First-principles data

K2Se3 in Cmc21 / DFT-LDA / enthalpy of formation: -0.8 eV/atom
WMo2VS8 in Cm / rVV10 (remark: doubtful: it includes the strain energy of another functional's geometry) / enthalpy of formation: -0.9 eV/atom
Ba2 Mn1 O3 in C2/c, no. 15 / GGA-PBE (remark: not the ground state) / enthalpy of formation: -2.2 eV/atom
R-Nb2O5 / SevenNet-0 (machine-learned potential) / enthalpy of formation: -2.6 eV/atom [expt.: Nb2O5 (high-temperature form, P2/m): formation enthalpy -454 kcal/mol (298 K)]
Pb4 S2 Se1 Te1 in C2/m, no. 12 / GGA-PBE (remark: doubtful: it includes the strain energy of another functional's geometry) / enthalpy of formation: -0.5 eV/atom
CoNiSi4 in R-3m / GGA-PBEsol / enthalpy of formation: -0.6 eV/atom
As1 Au1 K2 in Cmcm, no. 63 / GGA-PBEsol / enthalpy of formation: -0.5 eV/atom
Ba1 Ni2 P2 in I4/mmm, no. 139 / WC (remark: doubtful: it includes the strain energy of another functional's geometry) / enthalpy of formation: -0.9 eV/atom